crystal  space group  system  theory  remark  result
ClF3 adsorbed on hydroxylated rutile SnO2(110), with 4.7 terminal OH and 4.7 bridging OH per nm²  -  coverage 0.78 per nm², intact  r2SCAN+rVV10  a bond of the surface opens  sum of the net atomic Bader charges over the adsorbate -0.31 e; shift in the local vacuum level above the surface upon adsorption 0.48 eV
NH2/NH-terminated β-Si3N4(0001) (6.0 NH2 nm⁻², 6.0 NH nm⁻²)  -  band of the bend of CH bonded to two C and Hf (the 4th highest in wavenumber of 5 such; 2 modes per cell) at the reacting site after the step N-H* + HfCp(NMe2)3 → N-Hf(C5H5)(NMe2)2* + HNMe2, 1.5 nm² cell  DFT (PBEsol)  not checked against measurements; the product may have lower forms  IR intensity per cell from the dynamic dipole normal to the surface 6.0 km/mol
1L-NbOBr2 in the NbOI2-type phase  -  at +2% biaxial strain, relaxed from a polar start  DFT (r2SCAN)  not checked against measurements  lattice constant along the metal-oxygen chain axis 3.963 Å; lattice constant along the halogen-bridged axis 7.174 Å; thickness from atomic positions (z_max − z_min) 4.16 Å; metal dimerization (long minus short metal-metal distance across the halogen bridges) 1.052 Å; in-plane P_2D 193 pC/m; cation effective charge over the full polar displacement 8.9 e
CHCHCCO adsorbed on Ir(111)  -  -  rev-vdW-DF2  this method missed its lab check  reaction energy to form it from the gases CH4, H2O and H2 4.37 eV
reactant complex (RC) of the oxidative addition IrCl(CO)2(g) + SiH2Cl2(g) → Ir(SiH2Cl)Cl2(CO)2(g)  -  singlet  ωB97M-V//ωB97X-D3(BJ)  not checked against measurements  enthalpy relative to the separated reactants at 298 K -73.6 kJ mol⁻¹
interstitial O in amorphous In-Ga oxide (In:Ga = 2:1)  -  at a site where it rests at charge 0 as a peroxide ion, with O bonded to Ga at 1.86 Å, In at 2.17 Å, and O bonded to In at 2.22 Å, In at 2.52 Å, Fermi level at the conduction band minimum, against ½O2  hybrid DFT (HSE06)  a learned potential made the glass; not checked against measurements, and a related check on crystals missed; one site in one model  ΔE_f (charge 0) 0.96 eV
Al7GaN8  No. 8  Mo at an interstitial site (Mo_i), an ordered alloy  DFT (r2SCAN)  -  r_min(Mo–N), charge state q = +3 2.05 Å; r_min(Mo–N), charge state q = +2 2.06 Å; r_min(Mo–N), charge state q = +1 2.17 Å; r_min(Mo–N), charge state q = 0 2.22 Å; r_min(Mo–N), charge state q = -1 2.26 Å; r_min(Mo–N), charge state q = -2 2.26 Å
clean Co(0001)  -  surface Co atom (bonded to 9 Co, and to C of the adsorbate; level with the adsorbate-free surface's top heavy atom; one of 6 alike) beside reacted Mo(CO)6 (split into C5MoO5 (on Co) and CO (on Co)), coverage 1.19 per nm²  RPBE ΔSCF on r2SCAN+rVV10 geometries  its lab check passed, but had no case like this; other products may be lower; about the mean of a spin-split line  ΔE_B(Co 2p3/2) relative to the substrate line -0.15 eV
tantalum–iridium neutral-atom pair in isolation  -  lowest electronic state found, head-on collision, by centre-of-mass energy  scalar-relativistic ωB97M-V  not checked against measurements; lacks spin-orbit coupling, which matters here  classical turning point at 1 eV 1.722 Å; classical turning point at 3 eV 1.677 Å; classical turning point at 10 eV 1.572 Å; classical turning point at 30 eV 1.416 Å; classical turning point at 100 eV 1.198 Å
a-InGaZnO4 (cooling rate 3 K/ps)  -  O atom (bonded to 1 In and 3 Zn; 3.48 Å from the defect) at interstitial H (charge +1; as a hydroxyl; nearest metals Zn at 2.4 Å, In at 2.7 Å, Zn at 2.9 Å, Ga at 3.0 Å and Zn at 3.0 Å)  LAK on r2SCAN geometries  such values missed their lab check; a learned potential made the glass; includes a lasting rearrangement of the glass  ¹⁷O quadrupole coupling constant (C_Q) -1.72 MHz
SiMe2(NMe2)2 adsorbed on bare monoclinic ZrO2(-111)  -  coverage 0.75 per nm², intact  RPBE-D3//r2SCAN+rVV10  not checked against measurements  ΔE_ads (negative means binding) -1.61 eV
amorphous 5:1:6 indium-gallium-zinc oxide  -  Zn atom (bonded to 4 O; 3.84 Å from the defect) at an O vacancy holding two H (charge 0; as two H on metals; the missing O was bonded to 2 In and 1 Ga; nearest metals Ga at 1.8 Å, In at 2.1 Å, Zn at 3.0 Å, In at 3.2 Å and Zn at 3.4 Å)  LAK on r2SCAN geometries  such values missed their lab check; a learned potential made the glass; includes a lasting rearrangement of the glass; the sign means little, as η is near 1  QCC C_Q for Zn-67 14.3 MHz